MoSc2Si2 in #127 by r²SCAN → E_f -0.7 eV/atom
ordered Mg0.25Cd1.75Si in #215 by SCAN → E_f 0.2 eV/atom
HfNbC in Cm by r²SCAN → E_f -0.7 eV/atom
Ni3CoPt4Mn in #44 by HSE (remark: doubtful: it includes the strain energy of another functional's geometry) → E_f -0.4 eV/atom